First-principles data

We ran GGA-PBEsol on AgZnRh₄Sc₂B in I4mm and found that its density of states N(E) averaged over approximately EF ± 0.4 eV is 0.243 states/eV per atom, its arithmetic mean of the Voigt and Reuss shear moduli is 57.25 GPa, its isotropic Young's modulus in the Voigt–Reuss–Hill (VRH) scheme is 154.8 GPa, its maximum phonon frequency at Γ (simulation cell) is 616.9 cm-1, its E_mix (ref. Sc₂Rh₄Zn₂B and Sc₂Rh₄Ag₂B, both I4/mmm) is -9.359 meV per atom and its Poisson's ratio (Hill) is 0.352. When Zn₄Cd₄Te₃S₅ in Cm is calculated with PET-MAD-S 1.6+D3(BJ) (machine-learned potential), the arithmetic mean of the Voigt and Reuss shear moduli is 19.59 GPa, the isotropic Young's modulus in the Voigt–Reuss–Hill (VRH) scheme is 52.72 GPa, the maximum phonon frequency at Γ (simulation cell) is 312.1 cm-1, the E_mix (ref. CdZnTe₂ and CdZnS₂, both P3m1) is 33.56 meV per atom, the Poisson's ratio (Hill) is 0.346 and the longitudinal sound velocity vl (polycrystalline) is 4.009 km/s. When a (010) slab of cotunnite-type manganese difluoride (film thickness 10.5 Å) is calculated with HSE (remark: not the ground state), the IP is 7.35 eV. When a (110) slab of InBN₂ in I4̄2d (film thickness 7.9 Å) is calculated with LDA, the CBM depth below vacuum is 4.47 eV. When the (11-20) surface of Ce2O2S in P-3m1 (7.8 Å film) is calculated with HSE (remark: doubtful), the CBM depth below vacuum is 1.65 eV. We ran r²SCAN on the Liᵢ⁰ defect in potassium aurate in Cmcm (48 atoms per supercell, pure elements as reference) and found that its defect formation energy is -0.74 eV. We ran vdW-DF3-opt2 on Ta3Sn in Pm-3n and found that its enthalpy of formation is -0.03 eV per atom. We ran HISS on a (100) slab of TiZr₅C₆ in C2/m (film thickness 13.8 Å) and found that its density of states N(E) averaged over approximately EF ± 0.2 eV is 0.087 states/eV per atom.